formula; space group; case; functional; remark; result
MgHfCo2; Fm-3m; -; PBEsol; -; lowest zone-centre optic mode frequency (negative when imaginary) 193.8 1/cm
ordered In0.5Al0.5P0.75Sb0.25; R3m; -2% biaxial strain in the (11-20) plane; r2SCAN; -; lattice strain Δd/d0 of the (11-20) planes 1.452 %
CaSiCl6; Fm-3m; -; PET-MAD-S 1.6 (machine-learned potential); -; enthalpy of formation -1.59 eV per atom
Sc2Au4Cd3; P-3m1; -; PBEsol; -; average DOS within approximately ±0.2 eV of the Fermi level 0.506 states/eV per atom
AgZnBi; C2/m; +1.2% biaxial strain in the (010) plane; HISS; -; "average DOS within approximately ±0.2 eV of the Fermi level 0.214 states/eV per atom; E_strained − E_unstrained 0.326 meV/atom; mean biaxial stress (tension positive) 0.407 GPa"
ZnZrN2; I41/amd; -; PBEsol; -; compression modulus 183 GPa
TiSnSe4O12; P-1; -; sX-LDA; -; computed energy band gap 4.03 eV
Pb3Hg5S8; P3m1; -; CAM-B3LYP; -; computed lowest direct band-gap energy E_dir 3.476 eV
manganese ditelluride; Fd-3m; -; LDA (VWN); doubtful: it includes the strain energy of another functional's geometry; total energy with respect to the R-3m structure -0.22 meV/atom
RuCu5; Cmmm; at 5 GPa; AM05; -; cell volume per atom 11.4 Å3/atom
HgCu5; P4/mmm; -; LDA; -; "average DOS within approximately ±0.2 eV of the Fermi level 0.278 states/eV per atom; total energy with respect to the P-62m structure -1.94 meV/atom"
Pb2S3; C2/c; -; PBEsol; -; "ρ 6.920 g/cc; avg. NN distance rNN 2.500 Å; unit-cell edge length a 9.235 Å; b-axis length 6.721 Å; cell length c 8.361 Å; lattice angle β of the conventional cell 109.2 degrees"
PdPt3In4; Im-3m; +0.75% uniaxial strain along [110]; r2SCAN; -; cell volume per atom 17.6 Å3/atom
Y2GaAl4Si; Amm2; +1.5% biaxial strain in the (001) plane; r²SCAN+SOC; -; computed energy band gap 0.00 eV
ordered Mg0.2Zn0.8Se0.8Te0.2; Imm2; -1.2% biaxial strain in the (001) plane; PBEsol; doubtful; direction-averaged hole mass mh (harmonic mean) 0.277 m₀
NaLa2O3H; Immm; -; RPA@r²SCAN; -; enthalpy of formation -2.45 eV per atom
CsLiZrF6; P312; +3% biaxial strain in the (0001) plane; DSH; -; computed lowest direct band-gap energy E_dir 13.14 eV
CdBr2; -; sheet, +2% uniaxial strain in its plane, at right angles to a shortest lattice vector; HSE06; -; valence band maximum below the vacuum level 7.99 eV
Nb4W2CoNi; R-3m; +2% biaxial strain in the (0001) plane; MACE-MPA-0 (machine-learned potential); -; cell volume per atom 16.2 Å3/atom
In2Al5P6As; R3m; +0.75% biaxial strain in the (11-20) plane; r2SCAN; doubtful; average electron effective mass 0.35 m₀
IrSnTe4; C2; -; PET-MAD-S 1.6 (machine-learned potential); -; enthalpy of formation -0.24 eV per atom
HfSn4S4Se6; P3m1; +2% biaxial strain in the (0001) plane, other dimensions held; GW (G0W0@PBE); -; computed energy band gap 1.27 eV
CeFe3B2; P6/mmm; -; SOGGA; -; enthalpy of formation -0.44 eV per atom
Ge2Sb2Se5; Cm; +1.5% uniaxial strain along [100], other dimensions held; HSE06; doubtful: the cells may differ in a second way, such as a distortion that only some of them made, so their differences needn't come from the stated change; computed lowest direct band-gap energy E_dir 0.352 eV